Crystal & Space group & System & Functional & Lowest optical-branch frequency at the BZ center (negative for an imaginary mode) [cm^-1] \\
\hline
TiMoN2 & P63/mmc & -2% biaxial strain in the (0001) plane & DFT (PBE) & 132.7 \\